Formula & Symmetry & lab value & Theory & Result \\
\hline
orthorhombic Cd$_2$AlAsS$_2$ & Imm2, orthorhombic & - & HSE06 & computed band gap 2.16 eV \\
trigonal BaLa$_2$SnTe$_2$ & P$\bar{3}$m1, trigonal & - & r2SCAN & volume 38.2 Å³/atom \\
rhombohedral NiCr$_3$O$_6$ & R3, rhombohedral & - & r²SCAN+U & shear modulus 98 GPa; Young's modulus 257 GPa \\
orthorhombic Ba$_2$ZnZrS$_5$ & Pnma, orthorhombic & - & r2SCAN & magnetic moment 0.00 μB/atom \\
monoclinic WMo$_2$N$_3$ & Cm, monoclinic & - & r2SCAN & formation energy -0.52 eV/atom \\
Lu2ZnO4 & P-3m1 & - & r2SCAN & volume 13.5 Å³/atom \\
rutile MnF$_2$ & - & formation enthalpy -189 kcal/mol (single crystal, 298 K) & HSE06 & formation energy -2.92 eV/atom \\
ZrTaV2Se6 & P-3c1 & - & r²SCAN+rVV10 & volume 20.8 Å³/atom \\
rhombohedral NiCrO$_3$ & R3c, rhombohedral & - & r²SCAN+U & density 5.58 g/cm³; states at Fermi level 0.195 per eV per atom \\
orthorhombic Yb$_2$MoN$_4$ & Pnma, orthorhombic & - & r2SCAN & formation energy -1.18 eV/atom \\
HfVZn2 & R-3m & - & r2SCAN & largest atomic moment 2.50 μB; magnetisation 0.00 T; size of the spin polarisation at Fermi level 0.00 % \\
trigonal RuSF$_2$ & P3$_1$21, trigonal & - & r²SCAN+rVV10 & density 5.04 g/cm³; energy above competing phases 168 meV/atom; cohesive energy 4.21 eV/atom \\
Cr6Ga3CN2 & Cmcm & - & r2SCAN & volume 11.6 Å³/atom \\
orthorhombic Li$_6$SbN (201) & Cmme, orthorhombic & - & r²SCAN+rVV10 & surface energy 0.42 J/m2 \\
rhombohedral Mo$_2$O$_3$ (10$\bar{1}$7) & R$\bar{3}$c, rhombohedral & - & r2SCAN & surface energy 2.21 J/m2 \\
monoclinic Y$_3$NiO$_6$ & P2$_1$/c, monoclinic & - & r²SCAN+U & magnetic moment 0.00 μB/atom \\
MnInO2(BO3) & P21/c & - & r²SCAN+U & formation energy -2.14 eV/atom \\
trigonal TiNi$_3$Sb$_4$ & P3m1, trigonal & - & r²SCAN+rVV10 & density 7.91 g/cm³; cohesive energy 4.17 eV/atom; states at Fermi level 0.614 per eV per atom \\
rhombohedral Mn$_3$MoO$_6$ & R3, rhombohedral & - & r²SCAN+U & computed least direct gap 1.18 eV \\
tetragonal Cu$_4$O$_3$ & I4$_1$/amd, tetragonal & - & r²SCAN+rVV10 & formation energy -0.66 eV/atom \\
hexagonal Mn$_5$Ge$_3$ (0001) & P6$_3$/mcm, hexagonal & - & r2SCAN & surface energy 1.11 J/m2 \\
orthorhombic Sr$_2$Cu$_3$Co$_2$N$_3$ & Cmcm, orthorhombic & - & r2SCAN & largest atomic moment 1.91 μB; magnetisation 0.00 T; size of the spin polarisation at Fermi level 0.00 %; lead of parallel spins over the best other order -46 meV per magnetic atom \\
hexagonal antiperovskite Ba$_3$SbN & - & - & r2SCAN & formation energy -1.09 eV/atom \\
orthorhombic ScTi$_3$N$_5$ & Cmc2$_1$, orthorhombic & - & r2SCAN & formation energy -1.76 eV/atom \\
monoclinic BaTi$_2$O$_4$ & C2, monoclinic & - & r²SCAN+U & computed least direct gap 0.80 eV \\
MnFeHfN3 & Cmc21 & - & r2SCAN & density 7.75 g/cm³; energy above competing phases 35 meV/atom; cohesive energy 5.69 eV/atom \\
tetragonal ScSbN & I4/mmm, tetragonal & - & r²SCAN+rVV10 & density 5.51 g/cm³; energy above competing phases 296 meV/atom; cohesive energy 5.14 eV/atom; states at Fermi level 0.22 per eV per atom \\
tetragonal FePd$_6$Au & P4/mmm, tetragonal & - & r2SCAN & bulk modulus 179 GPa \\
MgNpRuO6 & P321 & - & r2SCAN & formation energy -2.38 eV/atom \\
monoclinic Au$_2$RuO$_5$ & P2$_1$/c, monoclinic & - & r²SCAN+rVV10 & formation energy -0.52 eV/atom \\
rhombohedral Sb$_2$Po$_2$Se & R$\bar{3}$m, rhombohedral & - & r²SCAN with spin-orbit coupling & band gap by r2SCAN with spin-orbit coupling 0.00 eV \\
triclinic Cu$_4$FeTiO$_6$ & P1, triclinic & - & r²SCAN+U & volume 11.5 Å³/atom \\